Task: estimate the TASK result for a near-interface Si dangling-bond defect in HfO2/Si(001) (three Si neighbors) after substitution of N for the undercoordinated atom (at a depth of 0.7 Å in Si, measured from interface 2 between its lower (001) face and HfO2) (remark: one site in one model; a metastable level in HSE06; its depth differs with its charge; the same calculation in HSE06 missed its lab check).
Answer: transition level above valence band of Si (-1/-2) 0.63 eV

Q: What does r2SCAN on r2SCAN+rVV10 geometries give for an O atom (in C4H12NO3Si; bonded to C and O) of the adsorbed product of the step O-SiMe2(NMe2)* + O3 → O-SiMe2(NMeCH2-OOOH)* (earlier: SiMe2(NMe2)2 binds at O-H and loses NMe2 as HNMe2) on low-cristobalite SiO2 (101) facet terminated by single silanols at 4.9/nm² (surface coverage 0.61 nm⁻²) (remark: the product may have lower forms; less sure, as electrons probably drifted into a level that the hole pulls down)?
A: The Bader charge of O (with the core hole, counting its charge) is -0.34 e and the adsorbate's gain of Bader electrons with the core hole (which overstates the charge transfer) is 0.11.

Q: What does r2SCAN give for bulk SnO2 (P42/mnm) in which Si substitutes for 4.17 mol% of the Sn (dopant density 1.1×10²¹ cm⁻³) (neutral dopants on a regular lattice, r2SCAN cell of the dopant-free crystal, SOC off) (remark: not checked against measurements)?
A: The shift of the valence band edge on doping (aligned at the host's cores) is 0.152 eV, the spectral weight kept by the valence band edge is 85 %, the share of the valence band edge on Si is 0.0 %, the shift of the conduction band edge on doping (aligned at the host's cores) is -0.045 eV, the spectral weight kept by the conduction band edge is 99 % and the share of the conduction band edge on Si is 1.4 %.

Q: What does rev-vdW-DF2 give for Mo(NH2)Cp adsorbed on Mo/N-terminated β-Mo2N(001)?
A: The shortest bond from adsorbate Mo to surface Mo is 2.69 Å, the shortest bond from adsorbate C to surface Mo is 2.45 Å, the shortest bond from adsorbate H to surface Mo is 2.12 Å, the shortest bond from adsorbate N to surface Mo is 2.14 Å, the longest Mo-C bond length within the adsorbate is 2.35 Å and the longest C-C bond length within the adsorbate is 1.45 Å.

Q: What does DD-RSH-CAM give for an interstitial sodium atom in sinoite (Si2ON2) (remark: a lower state may be missing; the carriers may be the host's own; a further charge may be stable; this method missed its lab check)?
A: The only stable charge is 1 e.

Q: What does PBE0-D3(BJ)/SMD//B3LYP-D4 with no outer waters give for the aqueous conversion of [VO2(C4H6O6)(H2O)3]⁺ (distorted octahedral, singlet, ligand bound by 1 carboxyl O, protonated at alcohol O ×2 and carboxyl O ×2) to [VO(C4H5O6)(OH)(H2O)2]⁺ (trigonal bipyramidal, singlet, ligand bound by 1 alcohol O, protonated at alcohol O and carboxyl O ×2) (balanced by liquid water; ligand, in any protonation state: L-tartrate) (remark: not checked against measurements)?
A: The standard Gibbs energy change at 25 °C is -10.6 kJ/mol.

Task: estimate the LAK with a full core hole on r2SCAN geometries result for an O atom (neighbours Ga at 1.86 Å (which has 4 O), Zn at 1.95 Å (4 O), In at 2.10 Å (5 O)) in amorphous InGaZnO4 (defect-free, quenched sample 1, 1 eV broadening, energy scale calibrated to ZnO's measured peak) (remark: not checked against measurements; a learned potential made the glass).
Answer: peak cross-section of the O K-edge absorption (1st of 3 peaks) 0.84 Mb, peak cross-section of the O K-edge absorption (2nd of 3 peaks) 0.68 Mb and peak cross-section of the O K-edge absorption (3rd of 3 peaks) 0.66 Mb

Task: estimate the harmonic transition-state theory on r2SCAN+rVV10//rev-vdW-DF2 result for the reaction RuCp2* → Ru(cyclo[CCHCHCHCH])(Cp)* + H* on Al-terminated RuAl(100) precovered with 22.3 Ru per nm² (surface cell area 1.61 nm²) (remark: the same calculation in rev-vdW-DF2 missed its lab check on clean surfaces' barriers; may include the slab's own magnetism; it may split as it lands; the barrier may be far too high, as the path may not begin at the reactant's lowest pose; the program warned about an electronic state; the search may have missed a lower arrangement of the layer; may be too fast, as any rise to the separated fragments isn't counted).
Answer: log10 of the forward rate constant in s⁻¹ (200 °C) -1.1, log10 of the forward rate constant in s⁻¹ (300 °C) 1.3 and log10 of the forward rate constant in s⁻¹ (400 °C) 3.0

Task: estimate the PBEsol on r2SCAN geometries result for carbon-site ruthenium in WC in P-6m2, hexagonal (remark: not checked against measurements).
Answer: solution energy (against bulk Ru and diamond) 7.92 eV

Q: What does HSE06 ΔSCF give for an Al atom (bonded to 4 N at 1.85 to 2.13 Å; 2.0 Å from the defect's centre; 0.7 Å into the Al0.25Ga0.75N from the interface at the Ga face (0001) of GaN) at interstitial H (charge +1; 2.7 Å into the Al0.25Ga0.75N from the interface at the Ga face (0001) of GaN) in a stack of pseudomorphic Al0.25Ga0.75N on GaN(0001) (remark: atoms' shifts narrowly missed their lab check; one small model of the interface; the alloy is an ordered stand-in; the frozen core made Al's shifts 12% off in test molecules)?
A: The core-level Al 2p binding-energy shift (relative to the mean line inside the Al0.25Ga0.75N without the defect) is 1.04 eV.

Task: estimate the ωB97X-D3(BJ) result for gaseous Ir(SiH3)(CO)2 (name: dicarbonyl(silyl)iridium).
Answer: Hirshfeld charge on the Ir atom -0.01 e, Hirshfeld charge on the silyl ligand -0.01 e and Hirshfeld charge on each carbonyl ligand 0.01 e

Task: estimate the ωB97M-V//ωB97X-D3(BJ) result for the gas-phase dissociative electron attachment e⁻ + MgH(OEt) → MgH⁻ + OEt (remark: not checked against measurements; a structure keeps a stray imaginary mode).
Answer: thermochemical threshold energy at 0 K 3.30 eV

Task: estimate the TASK result for V_O + 2 H near the a-Al2O3/a-InGaZn4O7 interface (z = 5.2 Å into amorphous Al2O3, with z = 0 at interface 1) (remark: one site in one model; one charge is only metastable; the same calculation in HSE06 missed its lab check).
Answer: transition level above valence band of amorphous InGaZn4O7 (+1/0) -0.43 eV

Task: estimate the r2SCAN + spin-orbit coupling result for MoRhP in Pnma, orthorhombic (relaxed using the r2SCAN functional, b the shortest axis and c the longest).
Answer: ballistic conductance per area (across the (111) plane) 0.307 ×10¹⁵ S/m²

Task: estimate the r2SCAN result for InGaZnO4 (space group R3m) doped with 3.1×10²¹ cm⁻³ Si on 25% of the Ga sites (layered Ga/Zn ordering, periodically repeated neutral impurities, r2SCAN lattice of the pure host crystal, spin-orbit coupling not included) (remark: not checked against measurements).
Answer: Fermi level above the conduction band edge (undoped host with as many electrons in jellium) 1.997 eV

Task: estimate the ωB97M-V//ωB97X-D3(BJ) result for the gas-phase dissociative ionization e⁻ + AlF3(thf) → AlF2(thf)⁺ + F + 2 e⁻ (thf: tetrahydrofuran) (remark: not checked against measurements).
Answer: thermochemical threshold energy at 0 K 12.84 eV

Task: estimate the harmonic transition-state theory on r2SCAN+rVV10//rev-vdW-DF2 result for COOH(a) → CO2(a) + H(a) on the Pt(111) facet (remark: the same calculation in rev-vdW-DF2 missed its lab check on barriers).
Answer: log10 of the forward rate constant in s⁻¹ (200 °C) 5.9, log10 of the forward rate constant in s⁻¹ (300 °C) 7.3, log10 of the forward rate constant in s⁻¹ (400 °C) 8.3 and log10 of the backward rate constant in s⁻¹ (300 °C, per site at unit coverages) 4.5

Task: estimate the ωB97M-V/SMD//B3LYP-D4 result for Si-N cleavage in SiH(NH2)2-NHSiH3 (cluster model of H-rich nitride or polysilazane, etchant: OH⁻, solvent: water) (1 M etchant, 3 more waters treated explicitly, associative channel) (remark: this method missed its lab check; ωB97M-V's Si-N barriers are far below those from measured etch rates).
Answer: Gibbs energy barrier at 25 °C (largest rise from the reactants or any minimum reached first) 56.6 kJ/mol, log10 of the Eyring rate per bond in s⁻¹ (25 °C, 1 mol/L of etchant) 2.9 and log10 of the second-order Eyring rate constant per bond in L mol⁻¹ s⁻¹ (25 °C, dilute limit) 2.9

Task: estimate the HSE06-D3(BJ)//r2SCAN+rVV10 result for the etch step (*Si)3Si• + SF4(g) → (*Si)3SiF + SF3(g) (the dangling bond taking F from SF4) on (111)-oriented silicon in which every top surface atom carries one H atom (1.15 nm² surface cell) (remark: this method missed its lab check on barriers; its electronic state is in doubt; semilocal DFT tends to lower or remove radicals' barriers).
Answer: reverse barrier (from the adsorbed products) 2.03 eV

Q: What does PBEsol give for w-AlN:In with In at 16.7% of cation sites, filling adjacent (0001) cation layers successively (Al40In8N48 supercell, zero stress) (remark: the same calculation in r2SCAN+rVV10 missed its lab check)?
A: The optical permittivity perpendicular to c is 5.00 and the optical permittivity along c is 5.28.

Task: estimate the r2SCAN on r2SCAN+rVV10 geometries result for a free-standing (100) slab of monoclinic (P21/c) HfO2 with 6 cation layers (H2O coverage of 1 per 27 Å² on each side) (remark: the same calculation in r2SCAN+rVV10 missed its lab check).
Answer: surface energy (mean of both faces, relative to the crystal and free H2O at 0 K) 0.81 J/m² and energy change from the bare film (per H2O taken up, negative if favorable) -1.954 eV

Task: estimate the r2SCAN+rVV10 result for the ligand transfer F* + BCl3 → Cl* + BFCl2, which hands Cl to a top Al atom (originally bonded to 3 O and 3 F) on fluorinated (0001)-oriented alpha-phase Al2O3, fluorine areal density 15.3×10¹⁴ cm⁻² (1.37 nm² surface cell) (remark: a surface atom is also pulled from its site; the product has a lower form).
Answer: zero-point correction to the reaction energy (from the separated reactants to the separated products) -0.01 eV

Q: What does ωB97M-V//ωB97X-D3(BJ) give for CoBr(CO)2⁺ → Co(CO)2⁺ + Br (gas phase) (remark: not checked against measurements)?
A: The dissociation energy at 0 K is 1.57 eV.

Task: estimate the r2SCAN+rVV10 result for a free-standing (101) film of 4 cation layers cut from anatase (I41/amd) TiO2 (2×1 cell, with 5 H2O taken up on each face per 39 Å² cell) (remark: not checked against measurements; some molecules are loosely bound and turn easily; sensitive to the arrangement of H; the k-mesh can miss a band edge).
Answer: ionisation energy (mean of both faces) 6.95 eV, electron affinity (mean of both faces) 4.26 eV and computed band gap (counting any surface states) 2.69 eV